CaZn3Al2 [P6/mmm] was studied in r2SCAN meta-GGA, where its ΔH_f equals -0.20 eV/atom.